GGA-PBEsol gives a (001) surface slab of Ti5MoMn6 (parent-cubic {110} orientation, thickness of about 12 Å, with replacement of the outermost titanium by niobium) a density of states within about 0.2 eV of the Fermi level of 0.842 states/eV per atom, a spin polarisation near the Fermi level of -21.92 % and a largest spin moment on one atom of 1.530 μB.